unsupported 6-cation-layer (001) slab cleaved from ferroelectric o-ZrO$_{2}$ (Pca21), Ps ∥ c, 1×2, 2 OH⁻ added on the face the polarization points toward and 2 H⁺ on the opposite face, 1 Ta for Zr with 1 N for O per 53 Å² cell, dopants in the first cation layer at the face the polarization points toward; r2SCAN on r2SCAN+rVV10 geometries (remark: not checked against measurements; includes a lasting rearrangement of the host); Ta solution energy with monoclinic TaON as source and monoclinic ZrO$_{2}$ as sink: -0.704 eV per Ta